DFT results

(Ca, Zr)-codoped w-Al0.75Sc0.25N with Ca on 4.17% and Zr on 4.17% of cation sites (unstressed single-domain crystal, disorder represented by a single Al32Sc12Zr2Ca2N48 quasirandom cell) was studied in PBEsol (remark: not checked against measurements), where its piezoelectric constant e33 equals 2.47 C/m², its piezoelectric constant e31 equals -0.74 C/m², its piezoelectric constant e15 equals -0.31 C/m² and its piezoelectric constant e31,f of a clamped film equals -2.30 C/m².
Within r2SCAN on r2SCAN+rVV10 geometries, a surface O atom (bonded to Si, and to B of the adsorbate; 0.3 Å below the adsorbate-free surface's top heavy atom) beside the adsorbed product of the step O-BCl2* + H2O → O-BCl(OH)* + HCl (earlier: BCl3 binds at O-H and loses Cl as HCl) on (101) face of alpha-cristobalite SiO2 carrying 4.9 hydroxyls per square nanometre as single silanols (adsorption density 0.61 nm⁻²) (remark: the product may have lower forms) is found to have a Bader charge of O (ground state) of -1.62 e and a Bader charge of O (with the core hole, counting its charge) of -0.91 e.
one Cu atom on free-standing monolayer 1H-MoS2 with Re in place of one Mo was studied in r2SCAN+rVV10 (remark: this method missed its lab check), where its binding energy (at its deepest site, against the free atom, positive if bound) equals 1.87 eV, its energy relative to the free atom (at the transition state for passing through) equals 1.43 eV, its energy relative to bulk Cu (at its deepest site) equals 2.26 eV, its energy relative to bulk Cu (at the transition state for passing through) equals 5.57 eV, its energy relative to an adatom on the pristine sheet (at its deepest site) equals -0.09 eV and its energy relative to an adatom on the pristine sheet (at the transition state for passing through) equals 3.21 eV.
Within transition-state theory on r2SCAN+rVV10, ethanol adsorbed on hydroxylated m-ZrO2(-111), bridging OH coverage 4.5 nm⁻² (supercell area 1.33 nm², p_gas = 10 Pa) (remark: not checked against measurements; includes a rearrangement of the surface) is found to have a log10 of the equilibrium fractional coverage by the intact molecule, ignoring reactions (250 °C) of -0.3.
Within HSE06, a complex of substitutional Al and a H interstitial defect in cubic diamond (carbon) (ground-state configuration in each charge state) (remark: the pair may not be bound) is found to have a relaxation volume (charge -2, Fermi level at the valence band top) of 15.6 Å³, a relaxation volume (charge -2, Fermi level at the conduction band bottom) of 13.9 Å³, a slope of the formation energy with tensile biaxial strain in the (001) plane (charge -2, Fermi level at the valence band top, minimum over orientations) of -874 meV/%, a slope of the formation energy with tensile biaxial strain in the (001) plane (charge -2, Fermi level at the valence band top, maximum over orientations) of -674 meV/%, a slope of the formation energy with tensile strain under uniaxial stress along [110] (charge -2, Fermi level at the valence band top, minimum over orientations) of -573 meV/% and a slope of the formation energy with tensile strain under uniaxial stress along [110] (charge -2, Fermi level at the valence band top, maximum over orientations) of -281 meV/%.
wurtzite AlN with Gd on 16.7% of the cation sites ((0001) film at -2% biaxial strain, one quasi-random Al40Gd8N48 cell) was studied in PBEsol (remark: not checked against measurements), where its static permittivity perpendicular to c (at fixed strain) equals 9.79 and its static permittivity along c (at fixed strain) equals 11.60.
orthorhombic molybdenum(II) bromide [Cmce] was studied in rev-vdW-DF2, where its highest phonon frequency, without LO-TO splitting equals 323 cm-1, its zero-point energy equals 0.030 eV/atom and its vibrational entropy at 298 K per mole of formula units equals 109.5 J/(mol K).
Within optB88-vdW//rev-vdW-DF2, the reaction Ru(MeCp)2* + O* → Ru(cyclo[C(CH2)CHCHCHCH])(MeCp)* + OH* on Ru(0001) (remark: the same calculation in rev-vdW-DF2 missed its lab check) is found to have an activation barrier from the separately adsorbed reactants of 1.55 eV.